Computed values

Formula	Space group	Theory	Remark	Electron band mass [m₀]
BeZnCd2S2Se2	Pm	r²SCAN+D3(BJ)+SOC	-	0.18
PdPt₃S₄	Fmmm	TM	doubtful: the gap is so narrow that the bands may be inverted	0.84
BAl₂PAs₂	I-4m2	DFT (LDA)	-	0.36
YScAlN₃	P3m1	AM05	doubtful: the gap is so narrow that the bands may be inverted	0.27
BaSrAuO₂I	C2/m	TASK	doubtful	0.71
BeZnTe₂	Pmc2₁	r²SCAN+D3(BJ)-ATM	-	0.32
MgHgZnS₃	Imm2	DFT-PBEsol	-	0.15
KRbH2F4	I422	mBJ	-	0.64
Cs2CdSnBr6	Fm-3m	DFT (r2SCAN)	-	0.25
Na₂Li₂CaP₂	R-3m	WC	-	0.46
Rb₂TlKH₄	Cmmm	WC	-	0.52
Ca₃PBr₃	Pm-3m	DFT-PBEsol	-	0.39